DFT results

the reactant complex of the gas-phase protolysis Ni(EtCp)2 + HCOOH → Ni(EtCp)(HCOO) + EtCpH, triplet; EtCpH: 1-ethylcyclopentadiene
functional: ωB97X-D3(BJ)
Ni-C distance (bond that the reaction breaks): 2.19 Å
Ni-C Mayer bond order (bond that the reaction breaks): 1.77
H-O distance (bond that the reaction breaks): 0.98 Å
H-O Mayer bond order (bond that the reaction breaks): 0.92
Ni-O distance (bond that the reaction forms): 4.99 Å
Ni-O Mayer bond order (bond that the reaction forms): 0.00

product complex of the gas-phase protolysis Ni(EtCp)2 + HCl → Ni(EtCp)Cl + EtCpH, triplet; EtCpH: 1-ethylcyclopentadiene
functional: ωB97X-D3(BJ)
Ni-C distance (bond that the reaction breaks): 2.45 Å
Ni-C Mayer bond order (bond that the reaction breaks): 0.44
H-Cl distance (bond that the reaction breaks): 4.96 Å
H-Cl Mayer bond order (bond that the reaction breaks): 0.00
Ni-Cl distance (bond that the reaction forms): 2.19 Å
Ni-Cl Mayer bond order (bond that the reaction forms): 0.85